Calculated properties

According to r²SCAN, α-B₂O₃ has a lattice thermal conductivity in its best direction at 300 K by the Boltzmann equation in r2SCAN of 10.98 W/(m K).

At the r2SCAN+rVV10 level, Zn2BeSe3 [Imm2] (temperature: 300) shows a lattice thermal conductivity in its best direction at 300 K by the Boltzmann equation in r2SCAN of 18.69 W/(m K), a mean lattice thermal conductivity with one isotope of each element at 300 K by the Boltzmann equation in r2SCAN of 18.44 W/(m K), a share of the heat-carrying phonons' scattering that is by four-phonon collisions at 300 K by the Boltzmann equation in r2SCAN of 11.3 %, a free path beyond which half of the heat is carried at 300 K by the Boltzmann equation in r2SCAN of 145.3 nm, a lattice thermal conductivity along a at 300 K by the Boltzmann equation in r2SCAN of 15.97 W/(m K) and a lattice thermal conductivity along b at 300 K by the Boltzmann equation in r2SCAN of 18.69 W/(m K).

At the r²SCAN level, cubic Sn₃As₄ [P4̄3m] (temperature: 300) shows a lattice thermal conductivity in its best direction at 300 K by the Boltzmann equation in r2SCAN of 9.81 W/(m K), a mean lattice thermal conductivity with one isotope of each element at 300 K by the Boltzmann equation in r2SCAN of 10.20 W/(m K), a share of the heat-carrying phonons' scattering that is by four-phonon collisions at 300 K by the Boltzmann equation in r2SCAN of 9.1 %, a free path beyond which half of the heat is carried at 300 K by the Boltzmann equation in r2SCAN of 69.1 nm, a lattice thermal conductivity along a at 300 K by the Boltzmann equation in r2SCAN of 9.81 W/(m K) and a lattice thermal conductivity along b at 300 K by the Boltzmann equation in r2SCAN of 9.81 W/(m K).

At the r²SCAN level, orthorhombic Lu₂O₃ [Pbcn] shows a lattice thermal conductivity in its best direction at 300 K by the Boltzmann equation in r2SCAN of 10.31 W/(m K).

At the r²SCAN level, half-Heusler ScPtSb [F4̄3m] (temperature: 300, grain: 50) shows a lattice thermal conductivity in its best direction at 300 K by the Boltzmann equation in r2SCAN of 12.23 W/(m K), a mean lattice thermal conductivity with one isotope of each element at 300 K by the Boltzmann equation in r2SCAN of 12.30 W/(m K), a share of the heat-carrying phonons' scattering that is by four-phonon collisions at 300 K by the Boltzmann equation in r2SCAN of 4.4 %, a free path beyond which half of the heat is carried at 300 K by the Boltzmann equation in r2SCAN of 84.5 nm, a lattice thermal conductivity along a at 300 K by the Boltzmann equation in r2SCAN of 12.23 W/(m K) and a lattice thermal conductivity along b at 300 K by the Boltzmann equation in r2SCAN of 12.23 W/(m K).

According to r²SCAN, triclinic K₆NaGeVO₈ [P1̄] has a lattice thermal conductivity in its best direction at 300 K by the Boltzmann equation in r2SCAN of 0.87 W/(m K).

According to r²SCAN, ZnSiN2 [I-42d] (temperature: 300) has a lattice thermal conductivity in its best direction at 300 K by the Boltzmann equation in r2SCAN of 57.88 W/(m K), a mean lattice thermal conductivity with one isotope of each element at 300 K by the Boltzmann equation in r2SCAN of 56.70 W/(m K), a share of the heat-carrying phonons' scattering that is by four-phonon collisions at 300 K by the Boltzmann equation in r2SCAN of 3.6 %, a free path beyond which half of the heat is carried at 300 K by the Boltzmann equation in r2SCAN of 636.2 nm, a lattice thermal conductivity along a at 300 K by the Boltzmann equation in r2SCAN of 52.30 W/(m K) and a lattice thermal conductivity along b at 300 K by the Boltzmann equation in r2SCAN of 52.30 W/(m K).

According to r²SCAN, monoclinic BePO₂N [Cm] (temperature: 300) has a lattice thermal conductivity in its best direction at 300 K by the Boltzmann equation in r2SCAN of 146.31 W/(m K), a mean lattice thermal conductivity with one isotope of each element at 300 K by the Boltzmann equation in r2SCAN of 89.19 W/(m K), a share of the heat-carrying phonons' scattering that is by four-phonon collisions at 300 K by the Boltzmann equation in r2SCAN of 5.0 %, a free path beyond which half of the heat is carried at 300 K by the Boltzmann equation in r2SCAN of 75.2 nm, a lattice thermal conductivity along a at 300 K by the Boltzmann equation in r2SCAN of 59.75 W/(m K) and a lattice thermal conductivity along b at 300 K by the Boltzmann equation in r2SCAN of 146.31 W/(m K).

According to r²SCAN, orthorhombic Na₃VOS₃ [Cmc2₁] (temperature: 300) has a lattice thermal conductivity in its best direction at 300 K by the Boltzmann equation in r2SCAN of 1.62 W/(m K), a mean lattice thermal conductivity with one isotope of each element at 300 K by the Boltzmann equation in r2SCAN of 1.41 W/(m K), a share of the heat-carrying phonons' scattering that is by four-phonon collisions at 300 K by the Boltzmann equation in r2SCAN of 19.8 %, a free path beyond which half of the heat is carried at 300 K by the Boltzmann equation in r2SCAN of 13.8 nm, a lattice thermal conductivity along a at 300 K by the Boltzmann equation in r2SCAN of 1.34 W/(m K) and a lattice thermal conductivity along b at 300 K by the Boltzmann equation in r2SCAN of 1.23 W/(m K).

According to r²SCAN, orthorhombic Rb₂UWSb₂O₁₂ [Pmc2₁] (temperature: 300) has a lattice thermal conductivity in its best direction at 300 K by the Boltzmann equation in r2SCAN of 1.21 W/(m K), a mean lattice thermal conductivity with one isotope of each element at 300 K by the Boltzmann equation in r2SCAN of 1.12 W/(m K), a share of the heat-carrying phonons' scattering that is by four-phonon collisions at 300 K by the Boltzmann equation in r2SCAN of 11.0 %, a free path beyond which half of the heat is carried at 300 K by the Boltzmann equation in r2SCAN of 1.6 nm, a lattice thermal conductivity along a at 300 K by the Boltzmann equation in r2SCAN of 1.21 W/(m K) and a lattice thermal conductivity along b at 300 K by the Boltzmann equation in r2SCAN of 1.07 W/(m K).

At the r²SCAN level, hexagonal Mn₂Mo₃O₈ [P6₃mc] (temperature: 300) (remark: without scattering by spins) shows a lattice thermal conductivity in its best direction at 300 K by the Boltzmann equation in r2SCAN of 12.08 W/(m K), a mean lattice thermal conductivity with one isotope of each element at 300 K by the Boltzmann equation in r2SCAN of 10.28 W/(m K), a lattice thermal conductivity along a at 300 K by the Boltzmann equation in r2SCAN of 12.08 W/(m K), a lattice thermal conductivity along b at 300 K by the Boltzmann equation in r2SCAN of 12.08 W/(m K) and a lattice thermal conductivity along c at 300 K by the Boltzmann equation in r2SCAN of 6.29 W/(m K).

At the r²SCAN level, tetragonal Be₃As₂ [P4₂/nmc] (temperature: 300) shows a lattice thermal conductivity in its best direction at 300 K by the Boltzmann equation in r2SCAN of 13.59 W/(m K), a mean lattice thermal conductivity with one isotope of each element at 300 K by the Boltzmann equation in r2SCAN of 11.81 W/(m K), a share of the heat-carrying phonons' scattering that is by four-phonon collisions at 300 K by the Boltzmann equation in r2SCAN of 13.7 %, a free path beyond which half of the heat is carried at 300 K by the Boltzmann equation in r2SCAN of 40.7 nm, a lattice thermal conductivity along a at 300 K by the Boltzmann equation in r2SCAN of 13.59 W/(m K) and a lattice thermal conductivity along b at 300 K by the Boltzmann equation in r2SCAN of 13.59 W/(m K).

At the r²SCAN level, tetragonal PON [P4₁] shows a lattice thermal conductivity in its best direction at 300 K by the Boltzmann equation in r2SCAN of 16.36 W/(m K).

According to r²SCAN, marcasite-type RuAs₂ has a lattice thermal conductivity in its best direction at 300 K by the Boltzmann equation in r2SCAN of 36.75 W/(m K).

According to r²SCAN, monoclinic GaRh₃O₆ [Pc] (temperature: 300) has a lattice thermal conductivity in its best direction at 300 K by the Boltzmann equation in r2SCAN of 29.40 W/(m K), a mean lattice thermal conductivity with one isotope of each element at 300 K by the Boltzmann equation in r2SCAN of 27.23 W/(m K), a share of the heat-carrying phonons' scattering that is by four-phonon collisions at 300 K by the Boltzmann equation in r2SCAN of 3.0 %, a free path beyond which half of the heat is carried at 300 K by the Boltzmann equation in r2SCAN of 161.3 nm, a lattice thermal conductivity along a at 300 K by the Boltzmann equation in r2SCAN of 24.77 W/(m K) and a lattice thermal conductivity along b at 300 K by the Boltzmann equation in r2SCAN of 29.40 W/(m K).

At the r²SCAN level, 2H-CuScO₂ [P6₃/mmc] (temperature: 300) shows a lattice thermal conductivity in its best direction at 300 K by the Boltzmann equation in r2SCAN of 33.40 W/(m K), a mean lattice thermal conductivity with one isotope of each element at 300 K by the Boltzmann equation in r2SCAN of 25.42 W/(m K), a share of the heat-carrying phonons' scattering that is by four-phonon collisions at 300 K by the Boltzmann equation in r2SCAN of 12.2 %, a free path beyond which half of the heat is carried at 300 K by the Boltzmann equation in r2SCAN of 107.1 nm, a lattice thermal conductivity along a at 300 K by the Boltzmann equation in r2SCAN of 20.37 W/(m K) and a lattice thermal conductivity along b at 300 K by the Boltzmann equation in r2SCAN of 20.37 W/(m K).

According to r²SCAN, hexagonal PbDyBi₃Si₃O₁₃ [P6₃] (temperature: 300) has a lattice thermal conductivity in its best direction at 300 K by the Boltzmann equation in r2SCAN of 0.95 W/(m K), a mean lattice thermal conductivity with one isotope of each element at 300 K by the Boltzmann equation in r2SCAN of 0.94 W/(m K), a share of the heat-carrying phonons' scattering that is by four-phonon collisions at 300 K by the Boltzmann equation in r2SCAN of 22.3 %, a free path beyond which half of the heat is carried at 300 K by the Boltzmann equation in r2SCAN of 13.9 nm, a lattice thermal conductivity along a at 300 K by the Boltzmann equation in r2SCAN of 0.93 W/(m K) and a lattice thermal conductivity along b at 300 K by the Boltzmann equation in r2SCAN of 0.93 W/(m K).

According to r²SCAN, rhombohedral Sc₂(CN₂)₃ [R3̄c] has a lattice thermal conductivity in its best direction at 300 K by the Boltzmann equation in r2SCAN of 6.68 W/(m K).

According to r2SCAN+rVV10, orthorhombic Sn₃TeSe₂ [Pnma] (temperature: 300) has a lattice thermal conductivity in its best direction at 300 K by the Boltzmann equation in r2SCAN of 1.95 W/(m K), a mean lattice thermal conductivity with one isotope of each element at 300 K by the Boltzmann equation in r2SCAN of 1.13 W/(m K), a share of the heat-carrying phonons' scattering that is by four-phonon collisions at 300 K by the Boltzmann equation in r2SCAN of 14.4 %, a free path beyond which half of the heat is carried at 300 K by the Boltzmann equation in r2SCAN of 15.8 nm, a lattice thermal conductivity along a at 300 K by the Boltzmann equation in r2SCAN of 0.54 W/(m K) and a lattice thermal conductivity along b at 300 K by the Boltzmann equation in r2SCAN of 1.95 W/(m K).

According to r²SCAN, orthorhombic BeZn₂SiAsPSe₂ [Pmm2] (temperature: 300) has a lattice thermal conductivity in its best direction at 300 K by the Boltzmann equation in r2SCAN of 24.75 W/(m K), a mean lattice thermal conductivity with one isotope of each element at 300 K by the Boltzmann equation in r2SCAN of 22.32 W/(m K), a share of the heat-carrying phonons' scattering that is by four-phonon collisions at 300 K by the Boltzmann equation in r2SCAN of 7.6 %, a free path beyond which half of the heat is carried at 300 K by the Boltzmann equation in r2SCAN of 153.5 nm, a lattice thermal conductivity along a at 300 K by the Boltzmann equation in r2SCAN of 23.55 W/(m K) and a lattice thermal conductivity along b at 300 K by the Boltzmann equation in r2SCAN of 24.75 W/(m K).

At the r²SCAN level, orthorhombic KNaLiP₇ [P2₁2₁2₁] (temperature: 300) shows a lattice thermal conductivity in its best direction at 300 K by the Boltzmann equation in r2SCAN of 0.49 W/(m K), a mean lattice thermal conductivity with one isotope of each element at 300 K by the Boltzmann equation in r2SCAN of 0.46 W/(m K), a share of the heat-carrying phonons' scattering that is by four-phonon collisions at 300 K by the Boltzmann equation in r2SCAN of 15.0 %, a free path beyond which half of the heat is carried at 300 K by the Boltzmann equation in r2SCAN of 11.7 nm, a lattice thermal conductivity along a at 300 K by the Boltzmann equation in r2SCAN of 0.45 W/(m K) and a lattice thermal conductivity along b at 300 K by the Boltzmann equation in r2SCAN of 0.43 W/(m K).

At the r²SCAN level, orthorhombic BeCN₂ [Cmc2₁] (temperature: 300) shows a lattice thermal conductivity in its best direction at 300 K by the Boltzmann equation in r2SCAN of 138.96 W/(m K), a mean lattice thermal conductivity with one isotope of each element at 300 K by the Boltzmann equation in r2SCAN of 89.18 W/(m K), a share of the heat-carrying phonons' scattering that is by four-phonon collisions at 300 K by the Boltzmann equation in r2SCAN of 5.0 %, a free path beyond which half of the heat is carried at 300 K by the Boltzmann equation in r2SCAN of 79.1 nm, a lattice thermal conductivity along a at 300 K by the Boltzmann equation in r2SCAN of 55.29 W/(m K) and a lattice thermal conductivity along b at 300 K by the Boltzmann equation in r2SCAN of 72.63 W/(m K).

According to r2SCAN+D4, Ge2SiAs [R-3m] has a lattice thermal conductivity in its best direction at 300 K by the Boltzmann equation in r2SCAN of 46.29 W/(m K).

According to r²SCAN, orthorhombic HfSnO₄ [Cmmm] (temperature: 300, grain: 1000) has a lattice thermal conductivity in its best direction at 300 K by the Boltzmann equation in r2SCAN of 46.34 W/(m K), a mean lattice thermal conductivity with one isotope of each element at 300 K by the Boltzmann equation in r2SCAN of 33.44 W/(m K), a share of the heat-carrying phonons' scattering that is by four-phonon collisions at 300 K by the Boltzmann equation in r2SCAN of 3.9 %, a free path beyond which half of the heat is carried at 300 K by the Boltzmann equation in r2SCAN of 75.0 nm, a lattice thermal conductivity along a at 300 K by the Boltzmann equation in r2SCAN of 25.24 W/(m K) and a lattice thermal conductivity along b at 300 K by the Boltzmann equation in r2SCAN of 26.88 W/(m K).

According to r²SCAN, monoclinic ZnSb₂ [P2₁/c] (temperature: 300) has a lattice thermal conductivity in its best direction at 300 K by the Boltzmann equation in r2SCAN of 8.56 W/(m K), a mean lattice thermal conductivity with one isotope of each element at 300 K by the Boltzmann equation in r2SCAN of 6.72 W/(m K), a share of the heat-carrying phonons' scattering that is by four-phonon collisions at 300 K by the Boltzmann equation in r2SCAN of 10.5 %, a free path beyond which half of the heat is carried at 300 K by the Boltzmann equation in r2SCAN of 146.4 nm, a lattice thermal conductivity along a at 300 K by the Boltzmann equation in r2SCAN of 5.77 W/(m K) and a lattice thermal conductivity along b at 300 K by the Boltzmann equation in r2SCAN of 5.78 W/(m K).

According to r²SCAN, triclinic CsGaSi₇Te₁₂ [P1] (temperature: 300) has a lattice thermal conductivity in its best direction at 300 K by the Boltzmann equation in r2SCAN of 0.15 W/(m K), a mean lattice thermal conductivity with one isotope of each element at 300 K by the Boltzmann equation in r2SCAN of 0.14 W/(m K), a share of the heat-carrying phonons' scattering that is by four-phonon collisions at 300 K by the Boltzmann equation in r2SCAN of 33.1 %, a free path beyond which half of the heat is carried at 300 K by the Boltzmann equation in r2SCAN of 1.2 nm, a lattice thermal conductivity along a at 300 K by the Boltzmann equation in r2SCAN of 0.14 W/(m K) and a lattice thermal conductivity along b at 300 K by the Boltzmann equation in r2SCAN of 0.15 W/(m K).

At the r²SCAN level, tetragonal Mg₃Bi₂ [P4₂/nmc] shows a lattice thermal conductivity in its best direction at 300 K by the Boltzmann equation in r2SCAN of 1.71 W/(m K).

According to r²SCAN, CoIr2Se4 [Fd-3m] (temperature: 300) (remark: without scattering by spins) has a lattice thermal conductivity in its best direction at 300 K by the Boltzmann equation in r2SCAN of 15.87 W/(m K), a mean lattice thermal conductivity with one isotope of each element at 300 K by the Boltzmann equation in r2SCAN of 16.25 W/(m K), a lattice thermal conductivity along a at 300 K by the Boltzmann equation in r2SCAN of 15.87 W/(m K), a lattice thermal conductivity along b at 300 K by the Boltzmann equation in r2SCAN of 15.87 W/(m K) and a lattice thermal conductivity along c at 300 K by the Boltzmann equation in r2SCAN of 15.87 W/(m K).

According to r²SCAN, ZnGaAlO4 [Imma] (temperature: 300) has a lattice thermal conductivity in its best direction at 300 K by the Boltzmann equation in r2SCAN of 25.21 W/(m K), a mean lattice thermal conductivity with one isotope of each element at 300 K by the Boltzmann equation in r2SCAN of 24.69 W/(m K), a share of the heat-carrying phonons' scattering that is by four-phonon collisions at 300 K by the Boltzmann equation in r2SCAN of 2.7 %, a free path beyond which half of the heat is carried at 300 K by the Boltzmann equation in r2SCAN of 132.5 nm, a lattice thermal conductivity along a at 300 K by the Boltzmann equation in r2SCAN of 23.91 W/(m K) and a lattice thermal conductivity along b at 300 K by the Boltzmann equation in r2SCAN of 25.21 W/(m K).

At the r²SCAN level, Al4Rh2O9 [P-3c1] (temperature: 300) shows a lattice thermal conductivity in its best direction at 300 K by the Boltzmann equation in r2SCAN of 17.23 W/(m K), a mean lattice thermal conductivity with one isotope of each element at 300 K by the Boltzmann equation in r2SCAN of 17.01 W/(m K), a share of the heat-carrying phonons' scattering that is by four-phonon collisions at 300 K by the Boltzmann equation in r2SCAN of 2.5 %, a free path beyond which half of the heat is carried at 300 K by the Boltzmann equation in r2SCAN of 61.6 nm, a lattice thermal conductivity along a at 300 K by the Boltzmann equation in r2SCAN of 16.76 W/(m K) and a lattice thermal conductivity along b at 300 K by the Boltzmann equation in r2SCAN of 16.76 W/(m K).

At the r²SCAN level, Zr2(BO4)(PO4) [I-4m2] (temperature: 300) shows a lattice thermal conductivity in its best direction at 300 K by the Boltzmann equation in r2SCAN of 19.11 W/(m K), a mean lattice thermal conductivity with one isotope of each element at 300 K by the Boltzmann equation in r2SCAN of 16.97 W/(m K), a share of the heat-carrying phonons' scattering that is by four-phonon collisions at 300 K by the Boltzmann equation in r2SCAN of 4.0 %, a free path beyond which half of the heat is carried at 300 K by the Boltzmann equation in r2SCAN of 79.1 nm, a lattice thermal conductivity along a at 300 K by the Boltzmann equation in r2SCAN of 15.56 W/(m K) and a lattice thermal conductivity along b at 300 K by the Boltzmann equation in r2SCAN of 15.56 W/(m K).

At the r²SCAN level, orthorhombic Pb₄Sn₂Sb₂O₁₃ [C222₁] (temperature: 300) shows a lattice thermal conductivity in its best direction at 300 K by the Boltzmann equation in r2SCAN of 1.42 W/(m K), a mean lattice thermal conductivity with one isotope of each element at 300 K by the Boltzmann equation in r2SCAN of 1.31 W/(m K), a share of the heat-carrying phonons' scattering that is by four-phonon collisions at 300 K by the Boltzmann equation in r2SCAN of 25.0 %, a free path beyond which half of the heat is carried at 300 K by the Boltzmann equation in r2SCAN of 2.1 nm, a lattice thermal conductivity along a at 300 K by the Boltzmann equation in r2SCAN of 1.27 W/(m K) and a lattice thermal conductivity along b at 300 K by the Boltzmann equation in r2SCAN of 1.24 W/(m K).